compound & symmetry & system & theory & work function [eV] \\
\hline
Hf4NbN5 (001) & No. 87 & 6.7 Å film & DFT-HSE06 & 2.05 \\
Zr4CN3 & P-3m1 & (10-10) surface, 13.8 Å film & HSE12 & 3.10 \\